Calculated properties

Within WC, TiRuAl2 [F-43m] is found to have a theoretical largest gap near EF of 0.494 eV and a theoretical energy separation between the highest filled and lowest empty states of 0.494 eV.
Hg substituting for Ag in AgAlTe2 [I-42d] (1 in 8) was studied in rMS-RPBEl (remark: doubtful), where its theoretical largest gap near EF equals 0.867 eV. Measurements on undoped AgAlTe2 (chalcopyrite, I-42d) find a band gap of 2.27 eV (300 K).
A neutral As vacancy (site 1 of 2) in B4PAs2Sb [Pmm2] (32-atom cell) was studied in vdW-DF-cx, where its theoretical largest gap near EF equals 0.469 eV and its theoretical energy separation between the highest filled and lowest empty states equals 0.000 eV.
Al5As2Sb3 [No. 8] was studied in N12, where its theoretical largest gap near EF equals 0.884 eV and its theoretical energy separation between the highest filled and lowest empty states equals 0.884 eV.
A neutral Sn interstitial in Sn3Pt2S10 [P-3m1] (45-atom cell) was studied in r²SCAN0, where its theoretical largest gap near EF equals 0.451 eV and its theoretical energy separation between the highest filled and lowest empty states equals 0.000 eV.
Within DD-PBE0, akimotoite (magnesium metasilicate) [No. 148] is found to have a theoretical largest gap near EF of 9.845 eV and a theoretical energy separation between the highest filled and lowest empty states of 9.845 eV. When MgSiO3 (enstatite, Pbca) is measured, the band gap is 8.8 eV (300 K, normal-incidence specular reflectance).
Within hybrid DFT (HSE06), a Ge-on-Ga substitution (site 2 of 2) in La3Ga5SnO14 [No. 150] (1 out of 10) is found to have a theoretical largest gap near EF of 4.801 eV and a theoretical energy separation between the highest filled and lowest empty states of 0.000 eV. Experimentally, undoped La3Ga5SnO14 (langasite family, P321) has a band gap of 4.6 eV.
Within hybrid DFT (HSE06), a Na-on-Sr substitution in Sr2RuAlO6 [No. 225] (1 out of 8) (remark: not the ground state) is found to have a theoretical largest gap near EF of 1.399 eV, a theoretical energy separation between the highest filled and lowest empty states of 0.000 eV, a total spin moment ms of the cell of 11 μB and a largest atomic spin magnetic moment of 1.929 μB.